crystal, space group, system, measured, functional, remark, result
ScBi2FeO6, "R3, #146", -, -, DFT (PBEsol), not the ground state, cell length a 5.641 angstrom; c 14.07 angstrom; density 7.899 g cm⁻³; mean nearest-neighbour distance 2.055 angstrom; distance from iron to the closest atom in its first coordination shell 1.952 angstrom; largest Fe–ligand distance in the first coordination shell 2.144 angstrom
Si3CO8, "C2, #5", "(001) biaxial strain, ε = +0.75%", -, DFT (PBEsol), -, cell length a 6.618 angstrom; b-axis lattice constant 6.610 angstrom; c 6.515 angstrom; density 2.614 g cm⁻³; mean nearest-neighbour distance 1.522 angstrom; distance from oxygen to the closest atom in its first coordination shell 1.384 angstrom
ordered GaP0.75Sb0.25, "Amm2, #38", -, -, DFT (PBEsol), -, cell length a 3.961 angstrom; b-axis lattice constant 7.940 angstrom; c 11.24 angstrom; density 4.638 g cm⁻³; mean nearest-neighbour distance 2.390 angstrom
NaLaZr2O6, "I-42m, #121", "(001) biaxial strain, ε = +1%", -, DFT (PBE), -, cell length a 5.783 angstrom; c 8.319 angstrom; density 5.256 g cm⁻³; mean nearest-neighbour distance 2.194 angstrom; distance from sodium to the closest atom in its first coordination shell 2.688 angstrom; largest Na–ligand distance in the first coordination shell 2.892 angstrom
PbSi4C5, "R3m, #160", under uniaxial strain of -0.5% in the [0001] direction, -, DFT (PBE), -, cell length a 3.221 angstrom; c 39.77 angstrom; density 5.292 g cm⁻³; mean nearest-neighbour distance 1.908 angstrom; distance from silicon to the closest atom in its first coordination shell 1.831 angstrom; largest Si–ligand distance in the first coordination shell 1.958 angstrom
MgCdW2O8, "P2, #3", -, -, DFT (r2SCAN), -, cell length a 4.859 angstrom; b-axis lattice constant 5.810 angstrom; c 5.032 angstrom; density 7.395 g cm⁻³; mean nearest-neighbour distance 1.896 angstrom; β angle of the conventional unit cell 91.15 degrees
FeNiB2, "I-4m2, #119", -, -, DFT (PBEsol), -, cell length a 2.926 angstrom; c 14.55 angstrom; density 7.256 g cm⁻³; mean nearest-neighbour distance 1.939 angstrom
Nb2SnO6, "P-3m1, #164", at p = 4 GPa, -, DFT (r2SCAN), -, cell length a 3.604 angstrom; c 8.931 angstrom; density 6.621 g cm⁻³; mean nearest-neighbour distance 2.054 angstrom; distance from tin to the closest atom in its first coordination shell 2.376 angstrom; largest Sn–ligand distance in the first coordination shell 2.376 angstrom
Ru2Co2NiSi10, "Cm, #8", "(001) biaxial strain, ε = +2%", -, DFT (PBEsol), -, cell length a 12.03 angstrom; b-axis lattice constant 5.910 angstrom; c 8.266 angstrom; density 5.356 g cm⁻³; mean nearest-neighbour distance 2.332 angstrom; distance from cobalt to the closest atom in its first coordination shell 2.312 angstrom
Ba3NiRhO6, R-3c, -, -, PBE+U, -, cell length a 10.16 angstrom; c 11.39 angstrom
rutile TiO2, P42/mnm, -1% uniaxial strain along [001], "unstrained TiO2 (rutile, P42/mnm): a = 4.594, c = 2.958 Å (298 K), density = 4.28 g/cm³", DFT (PBEsol), -, cell length a 4.610 angstrom; c 2.913 angstrom; density 4.284 g cm⁻³; mean nearest-neighbour distance 1.937 angstrom; distance from oxygen to the closest atom in its first coordination shell 1.937 angstrom; largest O–ligand distance in the first coordination shell 1.983 angstrom
NiGaZn2, "P4/mmm, #123", "(001) biaxial strain, ε = +1.5%", -, DFT (PBE), -, cell length a 2.782 angstrom; c 7.509 angstrom; density 7.407 g cm⁻³; mean nearest-neighbour distance 2.589 angstrom; distance from nickel to the closest atom in its first coordination shell 2.525 angstrom; largest Ni–ligand distance in the first coordination shell 2.782 angstrom
gallium(III) nitride, -, "(11-20) biaxial strain, ε = +3.6%", "unstrained GaN (P63mc): a = 3.19 Å (300 K), density = 6.1 g/cm³ (298 K)", DFT (PBEsol), -, cell length a 3.253 angstrom; c 5.370 angstrom; density 5.811 g cm⁻³; mean nearest-neighbour distance 1.967 angstrom; distance from gallium to the closest atom in its first coordination shell 1.967 angstrom; largest Ga–ligand distance in the first coordination shell 2.005 angstrom
CrAlO2Cl2, Pmm2, +1.5% uniaxial strain along [010], -, rev-vdW-DF2, -, cell length a 3.150 angstrom; b-axis lattice constant 3.827 angstrom; c 7.719 angstrom; density 3.246 g cm⁻³; mean nearest-neighbour distance 2.076 angstrom; distance from chlorine to the closest atom in its first coordination shell 2.312 angstrom
VHfCN, "P4/mmm, #123", -, -, DFT (PBE), -, cell length a 3.157 angstrom; c 4.318 angstrom; density 9.860 g cm⁻³; mean nearest-neighbour distance 2.159 angstrom; distance from carbon to the closest atom in its first coordination shell 2.159 angstrom; largest C–ligand distance in the first coordination shell 2.232 angstrom
K2VAsO6, "Fm-3m, #225", at p = 9 GPa, -, DFT (PBE), -, cell length a 7.503 angstrom; density 4.718 g cm⁻³; mean nearest-neighbour distance 2.021 angstrom; average As-site bond length (6 nearest neighbors) 1.858 angstrom
In2PN, "P3m1, #156", at p = 1 GPa, -, DFT (PBE), -, cell length a 3.855 angstrom; c 6.416 angstrom; density 5.523 g cm⁻³; mean nearest-neighbour distance 2.284 angstrom; distance from phosphorus to the closest atom in its first coordination shell 2.474 angstrom; largest P–ligand distance in the first coordination shell 2.568 angstrom
Hf2SnSe6, "Immm, #71", -, -, DFT (PBE), -, cell length a 4.869 angstrom; b-axis lattice constant 6.812 angstrom; c 13.33 angstrom; density 7.130 g cm⁻³; mean nearest-neighbour distance 2.795 angstrom; distance from selenium to the closest atom in its first coordination shell 2.723 angstrom
Nb6PtPd, "P4/mmm, #123", -, -, DFT (PBE), -, cell length a 4.494 angstrom; c 6.853 angstrom; density 10.31 g cm⁻³; mean nearest-neighbour distance 2.825 angstrom; distance from niobium to the closest atom in its first coordination shell 2.825 angstrom; largest Nb–ligand distance in the first coordination shell 3.427 angstrom
LuNi4C4, "P42/n, #86", -, -, DFT (PBE), -, cell length a 6.896 angstrom; c 3.835 angstrom
InAl5P2As4, "Pmm2, #25", "(010) biaxial strain, ε = -1.2%", -, DFT (PBEsol), -, cell length a 3.963 angstrom; b-axis lattice constant 4.053 angstrom; c 16.82 angstrom; density 3.757 g cm⁻³; mean nearest-neighbour distance 2.422 angstrom; distance from indium to the closest atom in its first coordination shell 2.520 angstrom
Sr2ZrTiO6, P4mm, -, -, DFT (PBEsol), -, cell length a 5.636 angstrom; c 4.110 angstrom; density 5.219 g cm⁻³; mean nearest-neighbour distance 2.079 angstrom; distance from oxygen to the closest atom in its first coordination shell 1.813 angstrom; largest O–ligand distance in the first coordination shell 2.102 angstrom
diamond cubic Si, Fd-3m, -, "a = 5.43 Å (diamond, 300 K), density = 2.33 g/cm³ (bulk)", DFT (PBE), -, cell length a 5.469 angstrom; density 2.280 g cm⁻³; mean nearest-neighbour distance 2.368 angstrom; minimum pair distance r_min around Si sites 2.368 angstrom
T′-lanthanum cuprate, "I4/mmm, #139", at p = 2 GPa, "La2CuO4 (Cmce) at ambient pressure: density = 7.03 g/cm³ (single crystal, annealed in N2); La2CuO4 (tetragonal K2NiF4 type, I4/mmm) at ambient pressure: a = 3.778, c = 13.093 Å", DFT (PBE), -, cell length a 4.003 angstrom; c 12.59 angstrom; density 6.670 g cm⁻³; mean nearest-neighbour distance 2.214 angstrom
MgZnO2, Cm, -, -, DFT (PBEsol), -, cell length a 16.88 angstrom; b-axis lattice constant 3.268 angstrom; c 5.147 angstrom; density 4.270 g cm⁻³; mean nearest-neighbour distance 1.969 angstrom; β angle of the conventional unit cell 90.01 degrees
SnGeSiN4, "Cm, #8", "(001) biaxial strain, ε = -1%", -, DFT (PBEsol), -, cell length a 10.10 angstrom; b-axis lattice constant 5.879 angstrom; c 5.902 angstrom; density 6.356 g cm⁻³; mean nearest-neighbour distance 1.892 angstrom; distance from nitrogen to the closest atom in its first coordination shell 1.779 angstrom
ordered Ge0.75Si0.25O2, "R-3, #148", -, -, DFT (r2SCAN), -, cell length a 6.509 angstrom; c 8.148 angstrom; density 6.232 g cm⁻³; mean nearest-neighbour distance 1.844 angstrom; distance from germanium to the closest atom in its first coordination shell 1.884 angstrom; largest Ge–ligand distance in the first coordination shell 1.950 angstrom
K3VGe2O7, "P63/mmc, #194", -, -, PBE+U, -, cell length a 5.758 angstrom; c 14.31 angstrom
HfWTi2O8, "Pmm2, #25", -, -, DFT (PBEsol), -, cell length a 3.961 angstrom; b-axis lattice constant 6.380 angstrom; c 8.220 angstrom; density 4.686 g cm⁻³; mean nearest-neighbour distance 1.884 angstrom; distance from titanium to the closest atom in its first coordination shell 1.784 angstrom
GaSc5N6, "Amm2, #38", -, -, DFT (r2SCAN), -, cell length a 4.498 angstrom; b-axis lattice constant 3.643 angstrom; c 19.18 angstrom; density 4.001 g cm⁻³; mean nearest-neighbour distance 2.093 angstrom; distance from scandium to the closest atom in its first coordination shell 2.065 angstrom
AuSbTe2, R3m, -, -, DFT (PBE), -, cell length a 4.265 angstrom; c 21.21 angstrom; density 8.558 g cm⁻³; mean nearest-neighbour distance 2.918 angstrom; distance from tellurium to the closest atom in its first coordination shell 2.831 angstrom; largest Te–ligand distance in the first coordination shell 3.330 angstrom
PdNiGe, P3m1, -, "PdNiGe (PbFCl type, P4/nmm): density = 9.74 g/cm³ (X-ray density, X-ray diffraction)", DFT (PBE), -, cell length a 4.083 angstrom; c 5.901 angstrom; density 9.267 g cm⁻³; mean nearest-neighbour distance 2.436 angstrom